DFT results

| crystal | space group | system | functional | remark | result |
|---|---|---|---|---|---|
| (100) La3 Ni1 surface | Pnma | 3.5 Å film | r2SCAN meta-GGA | - | average nearest-neighbor distance 2.657 angstrom; slab thickness d between the centres of the outermost atoms 3.347 angstrom; separation of the closest pair of atoms 2.411 angstrom |
| (11-20) ordered Ba<sub>0.5</sub>Sr<sub>0.5</sub>Cl<sub>2</sub> surface | R-3m | 5.0 Å film | PBEsol+D3(BJ) | doubtful: it includes the strain energy of another functional's geometry | surface energy per unit area 0.42 J m-2 |
| Cu3AsSe4 | I-42m | Be substituting for Cu (site 1 of 2), 1 in 12 | DFT (PBEsol) | - | density of states within about 0.4 eV of the Fermi energy 0.404 states/eV per atom |
| Zr2Pd9Ge | P4/mmm | Sc substituting for Zr, 1 in 4 | r2SCAN+rVV10+SOC | - | ΔE<sub>sub</sub> -0.36 eV |
| MnPdS2 | R-3m | (10-10) surface, 5.4 Å film | r2SCAN meta-GGA | - | density of states within about 0.2 eV of the Fermi energy 0.366 states/eV per atom; spin polarization around the Fermi energy 32.81 %; max. atomic spin moment m<sub>s</sub> 3.638 μ_B |
| Ba1 Cs2 Sn2 Te4 | C2/m | neutral Ba self-interstitial, 27-atom cell, from the pure elements | PET-OMat-S (machine-learned potential) | - | formation energy -0.46 eV |
| S3 Se1 Si1 Sn2 | Cm | - | PET-OMAD-S (machine-learned potential) | - | Debye temperature (elastic) 192.9 K |
| Ag1 Ba1 Sb1 Se3 | P2<sub>1</sub>/m | - | optB88-vdW | - | CBM effective mass 0.26 m0 |
| (001) Cs1 Se3 Te1 surface | P2<sub>1</sub>/c | 19.6 Å film | DFT (PBEsol) | - | surface energy per unit area 0.16 J m-2 |
| Ru1 V15 | Pm-3m | vanadium-site Cr (site 4 of 4), 1 in 30 | r2SCAN meta-GGA | - | cell length a 5.949 angstrom; average nearest-neighbor distance at the 8-coordinate dopant site 2.537 angstrom; lattice volume change on a per-atom basis -0.515 % |
| Al2 Ga1 Pt4 Y1 | R-3m | neutral Ga-site vacancy, 32-atom cell | DFT (PBEsol) | - | density of states within about 0.4 eV of the Fermi energy 0.340 states/eV per atom |
| cubic perovskite BaMoO3 | Pm-3m | Te substituting for Mo, 1 in 8 | optPBE-vdW | doubtful: it includes the strain energy of another functional's geometry | ΔE<sub>sub</sub> 4.98 eV |